DFT results

amorphous GaZnO_x (Ga/Zn = 5/1), O atom (bonded to 3 Ga; to 4 Ga without the defect; 2.87 Å from the defect) at an O vacancy holding one H (charge +1; as H on metal; the missing O was bonded to 3 Ga and 1 Zn; nearest metals Ga at 1.7 Å, Ga at 2.1 Å, Ga at 2.3 Å, Zn at 2.8 Å and Ga at 3.5 Å); LAK on r2SCAN geometries (remark: such values missed their lab check; a learned potential made the glass); ¹⁷O quadrupolar coupling constant C_Q: -3.41 MHz
amorphous Ga-Zn oxide (Ga:Zn = 1:2), O atom (bonded to 2 Ga and 2 Zn; 2.91 Å from the defect) at an O vacancy holding two H (charge +2; as one H on metal and a hydroxyl; the missing O was bonded to 2 Ga and 1 Zn; nearest metals Ga at 1.9 Å, Ga at 1.9 Å, Ga at 2.9 Å, Zn at 3.0 Å and Zn at 3.3 Å); DFT-r2SCAN (remark: such values missed their lab check; a learned potential made the glass); ¹⁷O quadrupolar coupling constant C_Q: 2.53 MHz; electric field gradient asymmetry parameter: 0.68
amorphous Ga2O3, O atom (bonded to 3 Ga at 1.84 to 2.20 Å), defect-free, quenched sample 5; HSE06 on r2SCAN geometries (remark: such values missed their lab check; a learned potential made the glass); ¹⁷O quadrupolar coupling constant C_Q: 4.77 MHz
amorphous GaZnO_x (Ga/Zn = 1/1), O atom (bonded to 1 Ga and 3 Zn; 3.88 Å from the defect) at interstitial H (charge -1; as a hydroxyl; nearest metals Zn at 2.6 Å, Ga at 2.6 Å, Zn at 2.7 Å, Zn at 2.8 Å and Ga at 2.9 Å); HSE06 on r2SCAN geometries (remark: such values missed their lab check; a learned potential made the glass; metals trap two of the electrons); ¹⁷O quadrupolar coupling constant C_Q: 2.20 MHz
amorphous InZnO_x (In/Zn = 1/1), O atom (bonded to 2 In and 2 Zn; 3.01 Å from the defect) at an O vacancy with one H 2.3 Å away (charge -1; as H on metal; the missing O was bonded to 1 In and 3 Zn; the metals nearest to the vacant site are In at 1.9 Å, Zn at 2.0 Å, Zn at 2.2 Å, Zn at 2.2 Å and In at 3.0 Å); DFT-r2SCAN (remark: such values missed their lab check; a learned potential made the glass; it may ionize in a larger cell; metals trap two of the electrons, and in HSE06 such forms are almost never as stable as charge +1); ¹⁷O quadrupolar coupling constant C_Q: 1.95 MHz; electric field gradient asymmetry parameter: 0.80
amorphous 1:1:4 indium-gallium-zinc oxide, O atom (bonded to 3 In; 3.98 Å from the defect) at interstitial H (charge +1; as a hydroxyl; nearest metals Zn at 2.4 Å, Zn at 2.5 Å, Zn at 2.5 Å, Zn at 2.7 Å and In at 3.2 Å); HSE06 on r2SCAN geometries (remark: such values missed their lab check; a learned potential made the glass); ¹⁷O quadrupolar coupling constant C_Q: 4.15 MHz
amorphous InZnO_x (In/Zn = 5/1), O atom (bonded to 4 In at 2.16 to 2.29 Å), quenched, defect-free, sample ID 4; HSE06 on r2SCAN geometries (remark: such values missed their lab check; a learned potential made the glass); ¹⁷O quadrupolar coupling constant C_Q: 2.48 MHz
amorphous InGaO_x (In/Ga = 3/1), O atom (bonded to 1 In and 2 Ga; 2.75 Å from the defect) at interstitial H (charge -1; as H on metal; nearest metals In at 1.8 Å, In at 2.3 Å, Ga at 2.4 Å, Ga at 2.6 Å and Ga at 2.9 Å); HSE06 on r2SCAN geometries (remark: such values missed their lab check; a learned potential made the glass; it may ionize in a larger cell; usually not the lowest form at this charge); ¹⁷O quadrupolar coupling constant C_Q: 5.12 MHz
amorphous phase of InGaZnO₄ (3 K/ps quench), O atom (bonded to 2 In and 2 Ga; 3.24 Å from the defect) at an O vacancy (charge 0; the missing O was bonded to 1 In, 1 Ga and 1 Zn; nearest metals Ga at 1.6 Å, Zn at 1.6 Å, In at 1.9 Å, Ga at 3.5 Å and Ga at 3.6 Å); LAK on r2SCAN geometries (remark: such values missed their lab check; a learned potential made the glass); ¹⁷O quadrupolar coupling constant C_Q: -1.96 MHz
amorphous 2:1:2 indium-gallium-zinc oxide, O atom (bonded to 2 In and 1 Zn at 1.98 to 2.09 Å), quenched, defect-free, sample ID 7; HSE06 on r2SCAN geometries (remark: such values missed their lab check; a learned potential made the glass); ¹⁷O quadrupolar coupling constant C_Q: 4.49 MHz
amorphous InGaO_x (In/Ga = 1/2), O atom (bonded to 1 In and 2 Ga at 1.88 to 2.08 Å), quenched, defect-free, sample ID 8; HSE06 on r2SCAN geometries (remark: such values missed their lab check; a learned potential made the glass); ¹⁷O quadrupolar coupling constant C_Q: 4.92 MHz
In₂O₃ in the amorphous phase, O atom (bonded to 3 In; 2.98 Å from the defect) at an O vacancy with one H 3.8 Å away (charge -1; as H on metal; the missing O was bonded to 3 In; the metals nearest to the vacant site are In at 1.8 Å, In at 1.9 Å, In at 2.2 Å, In at 3.5 Å and In at 3.5 Å); HSE06 on r2SCAN geometries (remark: such values missed their lab check; a learned potential made the glass; it may ionize in a larger cell; metals trap two of the electrons, and in HSE06 such forms are almost never as stable as charge +1); ¹⁷O quadrupolar coupling constant C_Q: 5.70 MHz
amorphous 2:3:1 indium-gallium-zinc oxide, O atom (bonded to 2 In and 1 Ga; 2.56 Å from the defect) at an O vacancy with one H 4.2 Å away (charge -1; as H on metal; the missing O was bonded to 2 In and 2 Ga; the metals nearest to the vacant site are In at 1.6 Å, Zn at 1.8 Å, Ga at 1.9 Å, Ga at 3.1 Å and Ga at 3.6 Å); DFT-r2SCAN (remark: such values missed their lab check; a learned potential made the glass; it may ionize in a larger cell; metals trap two of the electrons, and in HSE06 such forms are almost never as stable as charge +1); ¹⁷O quadrupolar coupling constant C_Q: 4.96 MHz; electric field gradient asymmetry parameter: 0.55
amorphous 1:1:2 indium-gallium-zinc oxide, O atom (bonded to 1 Ga and 3 Zn; 3.35 Å from the defect) at interstitial H (charge +1; as a hydroxyl; nearest metals Zn at 2.4 Å, Zn at 2.6 Å, Ga at 2.6 Å, In at 2.8 Å and Ga at 2.8 Å); DFT-r2SCAN (remark: such values missed their lab check; a learned potential made the glass); ¹⁷O quadrupolar coupling constant C_Q: -2.92 MHz; electric field gradient asymmetry parameter: 0.48
amorphous In-Ga-Zn oxide (In:Ga:Zn = 3:1:1), O atom (bonded to 4 In; 2.64 Å from the defect) at an O vacancy holding one H (charge +1; as H on metal; the missing O was bonded to 3 In and 1 Zn; nearest metals In at 2.1 Å, In at 2.2 Å, Zn at 2.6 Å, In at 2.7 Å and Zn at 2.9 Å); HSE06 on r2SCAN geometries (remark: such values missed their lab check; a learned potential made the glass; the sign means little, as η is near 1); ¹⁷O quadrupolar coupling constant C_Q: 3.07 MHz
amorphous 1:2:1 indium-gallium-zinc oxide, O atom (bonded to 1 In, 2 Ga and 1 Zn at 1.84 to 2.33 Å), quenched, defect-free, sample ID 8; DFT-r2SCAN (remark: such values missed their lab check; a learned potential made the glass); ¹⁷O quadrupolar coupling constant C_Q: -3.51 MHz; electric field gradient asymmetry parameter: 0.85